First-principles data

ordered Cd$_{0.75}$Hg$_{0.25}$Se$_{0.25}$S$_{0.75}$ (space group Pm, monoclinic); PW91 (remark: doubtful: it includes the strain energy of another functional's geometry); energy of mixing ΔE$_{mix}$ (reference states: Cd$_{3}$HgSe$_{4}$ and Cd$_{3}$HgS$_{4}$, both in space group Pm): 8.803 meV/atom